1. Y3CuO6 (P-1, #2), Lu_Y defect (6-fold site), substituted fraction x = 1/9: HSE06 substitutional energy 0.15 eV
2. Rh2Ni2AsP (P4mm, #99), Pt_Rh defect (next to 1 P), substituted fraction x = 1/8: vdW-DF-C09 (remark: doubtful: it includes the strain energy of another functional's geometry) substitutional energy 0.79 eV
3. kesterite-type Cu2ZnGeS4, Re_Cu defect (site 1 of 2), substituted fraction x = 1/10: AM05 (remark: doubtful: it includes the strain energy of another functional's geometry) substitutional energy 3.31 eV
4. C15 TiCo2 (Fd-3m, #227), Na_Ti defect, substituted fraction x = 1/8: HSE06 (remark: doubtful: it includes the strain energy of another functional's geometry) substitutional energy 3.04 eV